DFT results

Calculations on VFeNiPt [P4/mmm] (2 + 2 superlattice) with DFT (PBEsol) (remark: doubtful) yield a theoretical density of 12.16 g cm⁻³, a mean nearest-neighbour distance of 2.540 Å, a length of lattice vector a of 3.685 Å, a lattice parameter c of 14.50 Å, an average distance d_avg from Pt to the 12 nearest atoms of 2.647 Å and an average distance d_avg from Ni to the 12 nearest atoms of 2.537 Å.